Calculated properties

Within r2SCAN, Cu2EuGa3 (#191) is found to have a V/N of 17 Å3/atom.
Re3S6Tl2 (#15) was studied in r2SCAN, where its V/N equals 22 Å3/atom.